Simulation summary

Q: What does DFT (LDA) give for a Se-on-S substitution (Se_{S}) (next to 1 Cu) in SrCuOS [Pm, No. 6] (1 in every 8 substituted)?
A: The substitutional energy is 0.5 eV.

Task: estimate the DFT (PBEsol) result for a W-on-Al substitution (W_{Al}) (site 3 of 3) in ordered Al1.5Ga0.5O3 [R3, No. 146] (1 in every 12 substituted).
Answer: substitutional energy 6.8 eV